## molybdenum monocarbide [#187], vanadium diffusion via vacancies, on Mo's site, paired with a vacancy of Mo
RPBE on r2SCAN geometries results
remark: not checked against measurements
binding energy of the solute–vacancy pair (positive values mean binding): 0.11 eV

## tantalum disilicide [#180], Bi diffusion via vacancies, on Si's site, paired with a vacancy of Si
RPBE on r2SCAN geometries results
remark: not checked against measurements
binding energy of the solute–vacancy pair (positive values mean binding): 0.94 eV

## AlIr [#221], Ni diffusion via vacancies, on Ir's site, paired with a vacancy of Ir
PBEsol on r2SCAN geometries results
remark: not checked against measurements; may not be converged with the cell's size
binding energy of the solute–vacancy pair (positive values mean binding): -0.16 eV

## niobium(III) nitride [#187], Pt diffusion via vacancies, on Nb's site, paired with a vacancy of Nb
PBEsol on r2SCAN geometries results
remark: not checked against measurements
binding energy of the solute–vacancy pair (positive values mean binding): 0.96 eV

## ruthenium monosilicide [#221], Y diffusion via vacancies, on Ru's site, paired with a vacancy of Ru
PBEsol on r2SCAN geometries results
remark: not checked against measurements; may not be converged with the cell's size; the host rearranges differently round the pair and the lone vacancy
binding energy of the solute–vacancy pair (positive values mean binding): 0.53 eV

## tungsten monocarbide [#187], Ti diffusion via vacancies, on W's site, paired with a vacancy of W
RPBE on r2SCAN geometries results
remark: not checked against measurements; may not be converged with the cell's size
binding energy of the solute–vacancy pair (positive values mean binding): 0.41 eV

## tantalum(III) nitride [#189], Os diffusion via vacancies, on Ta's site, paired with a vacancy of Ta
optB86b-vdW on r2SCAN geometries results
remark: not checked against measurements; may not be converged with the cell's size
binding energy of the solute–vacancy pair (positive values mean binding): 0.26 eV

## Ta2AlC [P63/mmc], Sc migration by the vacancy mechanism, starting from Sc on Al's site and a vacancy of Al, whose lowest pair has Sc moved to Ta's site
PBEsol on r2SCAN geometries results
remark: not checked against measurements; the host rearranges differently round the pair and the lone vacancy
binding energy of the solute–vacancy pair (positive values mean binding): -0.02 eV

## titanium carbosilicide [#194], Ir diffusion via vacancies, on Si's site, paired with a vacancy of Si
PBEsol on r2SCAN geometries results
remark: not checked against measurements; the host rearranges differently round the pair and the lone vacancy
binding energy of the solute–vacancy pair (positive values mean binding): 0.09 eV

## niobium diboride [#191], Ag diffusion via vacancies, on Nb's site, paired with a vacancy of Nb
PBEsol on r2SCAN geometries results
remark: not checked against measurements
binding energy of the solute–vacancy pair (positive values mean binding): 0.05 eV

## platinum dialuminide [#225], Nb diffusion via vacancies, on Al's site, paired with a vacancy of Al
optB86b-vdW on r2SCAN geometries results
remark: not checked against measurements
binding energy of the solute–vacancy pair (positive values mean binding): 0.11 eV